Simulation summary

Re2Se3S [P-1] by r2SCAN+rVV10 => E_form -0.5 eV per atom
tetragonal Hg2Pd5La [I4/mmm] by r2SCAN meta-GGA => density ρ 12.24 g cm⁻³, E_hull (compound itself excluded from the hull) 81 meV per atom, cohesive energy 3.66 eV per atom, total density of states (TDOS) at E_F 0.42 per eV per atom
cubic Rh2As [Fm-3m] by B3LYP => density ρ 9.80 g cm⁻³, E_hull (compound itself excluded from the hull) -145 meV per atom
trigonal Al7Ni4Se2 [P-3m1] by r2SCAN meta-GGA => magnetic moment per atom 0.0 μB per atom